* TiNbWAl (space group P4mm): GGA-PBEsol formation energy -0.23 eV atom⁻¹